According to r2SCAN+rVV10, HgPt₂Se₂S₂ [#10] has a shear modulus of 25 GPa and a Young's modulus of 63 GPa.

At the r2SCAN meta-GGA level, Sc₄MgB₄ON₂ [#164] shows a shear modulus of 144 GPa and a Young's modulus of 343 GPa.

At the DFT (PBEsol) level, TiPd5Hg2 [P4/mmm] shows a shear modulus of 62 GPa and a Young's modulus of 166 GPa.

According to DFT (PBEsol), MgRh₂Sn₄ [#166] has a shear modulus of 32 GPa and a Young's modulus of 84 GPa.